{"compound": "a-SiO2 with an OH site density of 4.1 sites/nm²", "system": "reaction O-[C5H13O2Si]* + Hf(NMe2)4 → O-Hf(NMe2)3* + [C5H13O2Si]NMe2 (Hf(NMe2)4 = tetrakis(dimethylamido)hafnium) at a full inhibitor layer of trimethoxy(propyl)silane (bound by Si(nPr)(OMe)3 + H* → SiC5H13O2* + CH4O; 2.8 per nm²), less one molecule per cell,, 1.45 nm² supercell", "method": "rev-vdW-DF2//r²SCAN+rVV10", "remark": "not checked against measurements; one patch of a glass that a learned potential made; the slab has a lower form", "E(adsorbed products) − E(separated reactants) [eV]": 0.20, "overall energy change of reaction from isolated reactants to isolated products [eV]": -0.51}
{"compound": "the Ti-terminated rock-salt TiN(111) / fcc Al(111) junction", "system": "listed from the bottom up, strained by up to 3%, close-packed rows parallel", "method": "RPBE", "remark": "the same calculation in r2SCAN missed its lab check; an idealized interface", "adhesion work Wa of Al on underlying TiN [J/m^2]": 3.65}
{"compound": "breaking of the Sn-O bond in a cluster model of SnO2, Sn(OH)3-OSn(OH)3, on reaction with H3PO4 in the aqueous phase", "system": "with 3 more explicit water molecules and 1 mol dm⁻³ etchant, entering group attaches to the metal first, not the most favourable route found", "method": "r²SCAN-D4/SMD//B3LYP-D4", "remark": "this method missed its lab check; the metal has fewer neighbors than in many solids, so may react far more easily than its film; the metal may hold too few waters; ωB97M-V's barriers on metals are below measured ones; forms with a further bridge, which can be much lower, were left out", "effective activation Gibbs energy at 25 °C (maximum rise above the lowest preceding minimum, reactants included) [kJ mol⁻¹]": 41.6}
{"compound": "substitutional fluorine impurity (F_O) in amorphous InGaZnO4 prepared by melt quenching at 3 K/ps", "system": "EF = E_CBM, chemical potentials from ½F2 and ½O2, O site with bonds of 1.88 Å to Ga, 2.02 and 2.10 Å to Zn and 2.29 Å to In before substitution", "method": "r²SCAN", "remark": "a learned potential made the glass; not checked against measurements; one site in one model", "energy required to form the defect in charge state +1 [eV]": -1.10}
{"compound": "zinc-blende InP", "space_group": "F-43m, No. 216", "system": "S_{P} center, charge state +1", "method": "r²SCAN", "diagonal element of the isotropic on-site force-constant matrix of S [eV/Å²]": 6.5}
{"compound": "B2RuY", "space_group": "Pnma, No. 62", "system": "r²SCAN geometry, b < a < c setting", "method": "HSE06 + Boltzmann transport with a constant mean free path", "remark": "the same calculation in r2SCAN missed its lab check", "apparent Hall density at T = 295 K based on the magnitude of the average RH [×10²² cm⁻³]": 1.08, "Hall mobility at 295 K normalized to a 1 nm mean free path [cm2/V·s]": 2.32}
{"compound": "bare W(110) surface", "system": "reaction EtI → C2H4* + I* + H* (in which further bonds part too; EtI = iodoethane), 1.13 nm² supercell", "method": "optB88-vdW//r²SCAN+rVV10", "remark": "r2SCAN+rVV10 missed its lab check on barriers; a structure isn't fully relaxed", "activation barrier relative to the adsorbed state [eV]": 0.23, "saddle-point energy relative to the isolated reactants [eV]": -1.07}
{"compound": "β-Si3N4 (0001) slab with 6.0 surface NH2 and 6.0 surface NH per square nanometer", "system": "etch step (*N)2(*NH)SiF + SF4(g) → (*N)2SiF2 + *NH(SF3) (SF4 breaking the Si-N back bond (to *NH)), 1.50 nm² surface cell", "method": "HSE06-D3(BJ)//r²SCAN+rVV10", "remark": "not checked against measurements", "ΔE from the separated reactants to the product [eV]": 3.24}
{"compound": "oxygen vacancy in amorphous In–Ga–Zn–O (In:Ga:Zn = 2:3:1)", "system": "174-atom model no. 2", "method": "HISS + transition-state theory with r²SCAN prefactors", "remark": "a learned potential made the glass; not checked against measurements; the highest saddle's energy is only estimated; corrected for the glass's own relaxation", "log10 of the effective defect diffusivity in cm²/s at 100 °C, Fermi level at the conduction band minimum, including trapping at charge 0": -31.8, "log10 of the effective defect diffusivity in cm²/s at 200 °C, Fermi level at the conduction band minimum, including trapping at charge 0": -25.3, "log10 of the effective defect diffusivity in cm²/s at 300 °C, Fermi level at the conduction band minimum, including trapping at charge 0": -21.1, "log10 of the effective defect diffusivity in cm²/s at 400 °C, Fermi level at the conduction band minimum, including trapping at charge 0": -18.1}
{"compound": "Ag", "space_group": "Fm-3m", "system": "free-standing 4.98 nm thick (111) film, 21 atomic layers, 300 K, current along [1-21]", "method": "RPBE on rescaled r²SCAN geometries", "remark": "not checked against measurements", "ballistic conductance per unit width at E − EF = -0.2 eV [G₀/nm]": 52.2, "ballistic conductance per unit width at E − EF = -0.1 eV [G₀/nm]": 52.7, "ballistic conductance per unit width at E − EF = +0.1 eV [G₀/nm]": 53.2, "ballistic conductance per unit width at E − EF = +0.2 eV [G₀/nm]": 53.5}
{"compound": "second transition state in the aqueous cleavage of the Si-C bond of Si(OH)3-CH2SiH3 (a cluster model of SiC or SiCO) by OH⁻", "system": "no further explicit waters, etchant at 1 mol/L, associative path; at this point: Si-C breaks and H transfer", "method": "B3LYP-D4/C-PCM", "length of the Si–C bond to the leaving group [Å]": 2.844, "magnitude of the imaginary wavenumber [cm⁻¹]": 210}
{"compound": "C2H2 adsorbed on Si-terminated Mo3Si(110)", "method": "optB88-vdW//rev-vdW-DF2", "remark": "the same calculation in rev-vdW-DF2 missed its lab check on binding energies", "adsorption free energy in the harmonic approximation at 200 °C and 10 Pa [eV]": -0.95, "adsorption free energy in the harmonic approximation at 300 °C and 10 Pa [eV]": -0.69, "adsorption free energy in the harmonic approximation at 400 °C and 10 Pa [eV]": -0.43}